Calculated properties

r2SCAN+rVV10 run on O_1 on Al(111) finished: nearest-neighbor Al distance at the lowest-energy site = 1.84 Å, vertical distance above the outermost atom of the clean surface, at the minimum-energy site = 0.76 Å, absolute Hirshfeld spin moment of the adatom at its most stable site = 0.00 μB, hcp versus fcc hollow energy difference, hcp minus fcc = 0.423 eV